DFT results

HSE06 (partly with r2SCAN force constants) + T-matrix and Boltzmann transport run on 4H-SiC, interstitial H, 4H structure, charge state -1, defect density 1e20 cm^-3, orientationally averaged, electron-phonon scattering not included (remark: the same calculation in r2SCAN missed its lab check on dopants that give free carriers; the defect's scattering is probably a little low) finished: lattice thermal conductivity at room temperature with defect scattering from force-constant changes only (defect mass neglected) = 290 W/m-K